First-principles data

Calculations on C14H18Cl4MoN2 (space group C2/m) with r²SCAN+rVV10 shifted to the HSE06 gap yield a refractive index n along [010] at λ = 589 nm of 1.80, a n (λ = 589 nm, E at 49° to c) of 1.92 and a RI at 589 nm (vibration direction 41° from a) of 1.96. Calculations on C4N5S3 (space group P-1) with r²SCAN+rVV10 yield a me* at 5° from a of 2.9 m_0, an electron effective mass me* (9° off the b-axis) of 6.5 m_0 and a me* (⊥ ab) of 38 m_0. Calculations on C5H9EuN2O8 (space group C2221) with r²SCAN+rVV10 yield a Eu 4f electron count per atom (filled states) of 6.2, a centre of gravity of the occupied Eu 4f states with respect to the top of the valence band of -0.70 eV, a C 2p electron count per atom (filled states) of 2.0, a centre of gravity of the occupied C 2p states with respect to the top of the valence band of -5.82 eV, an O 2p electron count per atom (filled states) of 4.7 and a centre of gravity of the occupied O 2p states with respect to the top of the valence band of -2.86 eV. With r2SCAN, we obtain for Sc3GeN (space group Pm-3m) a PDOS(EF) of scandium 3d orbitals per eV per atom of Sc of 0.82, a PDOS(EF) of germanium 4s orbitals per eV per atom of Ge of 0.016, a PDOS(EF) of germanium 4p orbitals per eV per atom of Ge of 0.12 and a PDOS(EF) of nitrogen 2p orbitals per eV per atom of N of 0.050. Calculations on RaMgSi (space group P4/nmm) with r2SCAN yield a cell volume per atom of 30.0 Å3/atom. With r²SCAN with spin–orbit coupling, we obtain for C10H14Cl2N4OZn (space group P-1) a valence-band spin splitting Δv of 0.00 meV, a VB spin-splitting coefficient α of 0.00 eV Å, a CB spin splitting of 0.00 meV and a linear spin-splitting coefficient of the conduction band of 0.00 eV Å. With r²SCAN with spin–orbit coupling, we obtain for KGaI4 (space group P21/c) a valence-band spin splitting Δv of 0.00 meV, a VB spin-splitting coefficient α of 0.00 eV Å, a CB spin splitting of 0.00 meV and a linear spin-splitting coefficient of the conduction band of 0.00 eV Å. Calculations on Nb4WRh (space group P2/m) with r2SCAN yield a ρλ along the worst axis of 14.6 ×10⁻¹⁶ Ω m². Calculations on C4H14CdCl4N2 (space group P21/c) with r²SCAN+rVV10 yield a hole DOS mass mdh of 5.0 m_0, an effective density of states in the valence band at 300 K of 2.8e+20 cm^-3 and an energy spacing of the two uppermost valence bands of 0.00 eV. With r2SCAN, we obtain for Sc3ZnGa3 (space group C2/m) a bulk modulus B of 87 GPa. Calculations on Sr2MgPt4As3 (space group P-4m2) with r2SCAN yield an ε1 at 633 nm of -1.9 and an ε″(633 nm) of 13. With r²SCAN+rVV10, we obtain for La3AlTe6 (space group Cmc21) a C44 of 13.3 GPa, a C55 of 16.5 GPa and a C66 of 17.8 GPa. With r2SCAN, we obtain for CoZn3 (space group I4/mmm) a cell volume per atom of 12.6 Å3/atom. Calculations on V2Rh3Ir3 (space group Pmmm) with r2SCAN yield a PDOS(EF) of vanadium 3d orbitals per eV per atom of V of 0.52, a PDOS(EF) of rhodium 4d orbitals per eV per atom of Rh of 0.37 and a PDOS(EF) of iridium 5d orbitals per eV per atom of Ir of 0.38. Calculations on Mg4IrPtSn2 (space group P-6m2) with r2SCAN yield a cell volume per atom of 19.3 Å3/atom. With r²SCAN with spin–orbit coupling, we obtain for ordered MgTe0.5Se0.5 (space group Cm) a valence-band spin splitting Δv of 0.00 meV, a VB spin-splitting coefficient α of 0.11 eV Å and a CB spin splitting of 0.00 meV. Calculations on V2Ni3Pt4 (space group C2/m) with r2SCAN yield a mean Bader charge on vanadium atoms of 1.35 e, a mean Bader charge on nickel atoms of 0.05 e and a mean Bader charge on platinum atoms of -0.72 e. Calculations on Sr6N3H2Br (space group P-3m1) with r2SCAN yield a dNN(Sr–N) of 2.60 angstrom, a dNN(Sr–H) of 2.85 angstrom and a dNN(Sr–Br) of 3.24 angstrom. With r2SCAN, we obtain for Sc3As2P (space group P-3m1) an average interband ε₂ between 800 and 2500 nm of 8.0. With r2SCAN, we obtain for Sc2Mg7 (space group P-31m) (remark: metallic, and in good metals electrons carry most of the heat) a bulk-to-shear modulus ratio of 1.67, a longitudinal elastic wave velocity (vl) of 6.06 km/s, a shear-wave speed cs of 3.50 km/s, an average speed of sound of 3.88 km/s, a Debye temperature of 405 K and a glass limit of κ_lat of 0.89 W/(m·K). With r²SCAN+U, we obtain for Ba4FePu3O12 (space group P-1) a formation energy of -3.12 eV/atom. Calculations on Ba5Ru2O9Br2 (space group P63/mmc) with r2SCAN yield a bulk-to-shear modulus ratio of 2.20, a longitudinal elastic wave velocity (vl) of 3.99 km/s, a shear-wave speed cs of 2.12 km/s, an average speed of sound of 2.37 km/s, a Debye temperature of 255 K and a glass limit of κ_lat of 0.60 W/(m·K). Calculations on TlPb2InCl8 (space group P2/m) with r²SCAN+rVV10 yield a dNN(In–Cl) of 2.52 angstrom, a dNN(Pb–Cl) of 2.80 angstrom and a dNN(Tl–Cl) of 3.06 angstrom. With r2SCAN, we obtain for EuThF6 (space group Cmme) a Js of 0.62 T.